crystal; case; theory; remark; result
crystalline Hf3ZrC4 on amorphous ZrO2 with 4.5 O/nm² between them; -; r2SCAN; "a learned potential made the glass; this method failed its lab check"; eWF 3.491 eV
WN(0001)/BaMg₂Bi₂(0001) contact; -; r²SCAN+rVV10 with HSE06 band edges; this method failed a lab check: a barrier's change between two metals on one substrate; Schottky barrier Φn 0.13 eV
Li interstitial at the interface between Si₀.₇₅Ge₀.₂₅ and the Si(001) substrate; 1.69×10¹⁴ per cm²; HSE06; the alloy is an ordered stand-in; "impurity energy at the interface relative to the Si interior -0.07 eV; segregation energy from bulk Si₀.₇₅Ge₀.₂₅ 0.01 eV; partition energy in Si₀.₇₅Ge₀.₂₅ relative to Si -0.08 eV"
Sr₂Sn(001) deposited on LiCl(100); -; r²SCAN+rVV10; -; "interface separation energy 0.39 J/m2; shortest interatomic distance across the interface 2.76 Å; interfacial dipole 0.45 eV"